When a surface O atom (bonded to Si, and to Hf of the adsorbate; 0.6 Å below the adsorbate-free surface's top heavy atom; one of 2 alike) beside the adsorbed product of the step O-H* + O-Hf(NEt2)3* → (O)2Hf(NEt2)2* + HNEt2 (earlier: Hf(NEt2)4 binds at O-H and loses NEt2 as HNEt2) on amorphous SiO2 with 4.1 OH groups/nm² (areal coverage of 0.69 per square nanometer) is calculated with PBEsol ΔSCF on r2SCAN+rVV10 geometries (remark: its lab check passed, but had no case like this; one small patch, and a learned potential made the glass; the surface is metastable, as it has a lower form; the product may have lower forms), the core-level O 1s binding energy (from the vacuum level of the adsorbate-free surface, calibrated to one measured line) is 536.52 eV and the core-level O 1s binding-energy shift (relative to the substrate's own line) is -1.65 eV.

We ran PBEsol ΔSCF on r2SCAN+rVV10 geometries on a surface O atom (bonded to 3 Ru, and to Mo of the adsorbate; level with the adsorbate-free surface's top heavy atom) beside intact adsorbed MoOCl4 on Ru(0001), with a quarter layer of O in hcp hollows (2×2) (coverage 0.99 per nm²) (remark: its lab check passed, but had no case like this; at best metastable, as a reacted form is lower) and found that its core-level O 1s binding energy (from the Fermi level, calibrated to one measured line) is 531.23 eV.

We ran HSE06 ΔSCF on r2SCAN+rVV10 geometries on a surface O atom (bonded to H and 3 Zn; donating an H bond to O; 1.6 Å below the surface's top heavy atom; one of 4 alike) of hydroxylated wurtzite ZnO(10-10), with 3.0 terminal OH, 3.0 bridging OH and 3.0 H2O per nm² and found that its core-level O 1s binding energy (from the vacuum level, calibrated to one measured line) is 536.64 eV and its core-level O 1s binding-energy shift (relative to the substrate's own line) is 1.68 eV.

When an O atom (in CH3O3S; bonded to S; accepting an H bond from O) of reacted MeSO3H (split into CH3O3S (on Mo) and H (on O)) on Mo(110)-(2×1) with 0.5 ML of O in threefold hollow sites (areal coverage of 0.89 per square nanometer) is calculated with r2SCAN ΔSCF on r2SCAN+rVV10 geometries (remark: its lab check passed, but had no case like this; other products may be lower), the core-level O 1s binding energy (from the Fermi level, calibrated to one measured line) is 532.50 eV.

We ran r2SCAN ΔSCF on r2SCAN+rVV10 geometries on a surface O atom (bonded to H and 2 Al, and to Zr of the adsorbate; donating 2 H bonds to O; level with the adsorbate-free surface's top heavy atom; one of 3 alike) beside intact adsorbed ZrI4 on hydroxylated α-Al2O3(0001), with 15.3 bridging OH per nm² (coverage 0.73 per nm²) (remark: its lab check passed, but had no case like this) and found that its core-level O 1s binding energy (from the vacuum level of the adsorbate-free surface, calibrated to one measured line) is 536.06 eV, its core-level O 1s binding-energy shift (relative to the substrate's own line) is 1.82 eV, its initial-state part of the O 1s shift (relative to the substrate's own line) is 1.68 eV and its final-state (screening) part of the O 1s shift (relative to the substrate's own line) is 0.14 eV.

We ran PBEsol ΔSCF on r2SCAN+rVV10 geometries on a surface O atom (bonded to 2 Zr, and to Si of the adsorbate; 0.2 Å above the adsorbate-free surface's top heavy atom) beside reacted SiH2I2 (split into H2ISi (on O and Zr) and I (on Zr)) on clean (-111)-oriented monoclinic ZrO2 surface (areal coverage of 0.75 per square nanometer) (remark: its lab check passed, but had no case like this; other products may be lower) and found that its core-level O 1s binding energy (from the vacuum level of the adsorbate-free surface, calibrated to one measured line) is 536.45 eV and its core-level O 1s binding-energy shift (relative to the substrate's own line) is 1.11 eV.

When a surface O atom (bonded to 2 Hf, and to C of the adsorbate; 0.6 Å below the adsorbate-free surface's top heavy atom) beside intact adsorbed CoCp(CO)2 on hydroxylated monoclinic HfO2(-111), with 2.3 terminal OH and 2.3 bridging OH per nm² (coverage 0.76 per nm²) is calculated with PBEsol ΔSCF on r2SCAN+rVV10 geometries (remark: its lab check passed, but had no case like this; a bond of the surface opens; less sure, as electrons probably drifted into a level that the hole pulls down), the core-level O 1s binding energy (from the vacuum level of the adsorbate-free surface, calibrated to one measured line) is 536.76 eV and the core-level O 1s binding-energy shift (relative to the substrate's own line) is 1.42 eV.

When a surface O atom (bonded to Zn and Ga, and to Si of the adsorbate; 0.5 Å below the adsorbate-free surface's top heavy atom) beside reacted SiH2Cl2 (split into ClH2Si (on O) and Cl (on Ga)) on amorphous InGaZnO4 with 6.9 OH groups/nm² (areal coverage of 0.86 per square nanometer) is calculated with HSE06 ΔSCF on r2SCAN+rVV10 geometries (remark: its lab check passed, but had no case like this; one small patch, and a learned potential made the glass; the surface is metastable, as it has a lower form; other products may be lower), the core-level O 1s binding energy (from the vacuum level of the adsorbate-free surface, calibrated to one measured line) is 536.31 eV and the core-level O 1s binding-energy shift (relative to the substrate's own line) is 1.77 eV.

We ran PBEsol ΔSCF on r2SCAN+rVV10 geometries on an O atom (in O2; bonded to O) of reacted O3 (split into O2 (on Si) and H2NO (with NH2 from the slab, with no bond to the surface)) on β-Si3N4(0001) surface with 6.0 NH2 and 6.0 NH groups per nm² (areal coverage of 0.67 per square nanometer) (remark: its lab check passed, but had no case like this; other products may be lower; less sure, as electrons probably drifted into a level that the hole pulls down) and found that its core-level O 1s binding energy (from the vacuum level of the adsorbate-free surface, calibrated to one measured line) is 535.95 eV.

When fluorinated anatase TiO2(001), with 4.7 terminal F per nm² is calculated with PBEsol ΔSCF on r2SCAN+rVV10 geometries (remark: its lab check passed, but had no case like this; the real surface's full reconstruction is left out), the core-level O 1s binding energy (interior line, about 5 Å deep, from the vacuum level, calibrated to one measured line) is 536.61 eV.

We ran PBEsol ΔSCF on r2SCAN+rVV10 geometries on an O atom (in OH; bonded to H, and to Si of the surface; one of 2 alike) of reacted H2O2 (split into 2 × OH (on Si)) on Si(111) surface with each outermost Si atom capped by one H atom (areal coverage of 0.87 per square nanometer) (remark: other products may be lower) and found that its core-level O 1s binding energy (from the vacuum level of the adsorbate-free surface, calibrated to one measured line) is 536.66 eV.

When the mean line of the regular O atoms inside the amorphous Al2O3 in a stack of Al2O3/GaAs(001) stack (As-terminated substrate) is calculated with PBEsol ΔSCF on HSE06 geometries (remark: one small model of the interface), the core-level O 1s binding energy (from the valence band maximum of GaAs, calibrated to one measured line) is 532.48 eV.